DFT results

rev-vdW-DF2 predicts that a parallel bilayer of MoSi2N4 midway between AbBcBbA BcCaCcB and AbBcBbA CaAbAaC stacking (at -4% biaxial strain, sites lettered from the bottom, anions in capitals) (remark: not checked against measurements) has a relative energy with respect to AbBcBbA BcCaCcB stacking of 8.27 meV per unit cell and an interlayer separation measured between the facing planes of atoms of 3.054 angstrom. r2SCAN+rVV10 predicts that a bilayer of WSiGeN4 (N-Si-N-W-N-Ge-N from the bottom) with its upper layer shifted 5/6 of the cell's long diagonal from AbBcBbA AbBcBbA stacking (sites lettered from the bottom, anions in capitals, AbBcBbA BcCaCcB is at 1/3) (remark: not checked against measurements) has a relative energy with respect to AbBcBbA BcCaCcB stacking of 40.97 meV per unit cell, an interlayer separation measured between the facing planes of atoms of 3.198 angstrom and a potential step (top vacuum minus bottom vacuum) of -1026.1 mV.